According to r2SCAN+rVV10 with HSE06 band edges, the cubic TiIr3(100)/cubic Mg3NF3(100) interface (remark: this method failed a lab check: a barrier's change between two metals on one substrate) has an electron barrier of 2.38 eV and a hole barrier of 3.10 eV. At the r2SCAN+rVV10 with HSE06 band edges level, the α-Pt2Si(101)/monoclinic Al2O3(100) interface (remark: this method failed a lab check: a barrier's change between two metals on one substrate) shows an electron barrier of 3.14 eV and a hole barrier of 3.50 eV. According to r2SCAN with HSE06 band edges, a Lu3Si5/Si(001) Schottky contact, with segregated Zn (remark: this method failed its lab check) has an electron barrier of 0.01 eV and a hole barrier of 1.10 eV. According to r2SCAN+rVV10 with HSE06 band edges, the cubic LaPd3(100)/rock-salt LiI(100) interface (remark: this method failed a lab check: a barrier's change between two metals on one substrate) has an electron barrier of 2.90 eV and a hole barrier of 2.06 eV. At the r2SCAN with HSE06 band edges level, Ti3AlC2 on 6H-SiC(0001) (remark: this method failed its lab check) shows an electron barrier of 0.91 eV and a hole barrier of 2.00 eV. According to r2SCAN+rVV10 with HSE06 band edges, the B2 HoRh(111)/tetragonal BaHfN2(001) interface (remark: this method failed a lab check: a barrier's change between two metals on one substrate; 4f levels left out) has an electron barrier of 0.66 eV and a hole barrier of 1.48 eV. At the r2SCAN with HSE06 band edges level, a HfSi2/Si(001) Schottky contact, with segregated H (remark: this method failed its lab check) shows an electron barrier of 0.23 eV and a hole barrier of 0.89 eV. According to r2SCAN+rVV10 with HSE06 band edges, Fm-3m Pt(110) on P31c Si3N4(10-10) (remark: this method failed a lab check: a barrier's change between two metals on one substrate) has an electron barrier of 4.42 eV and a hole barrier of 1.72 eV.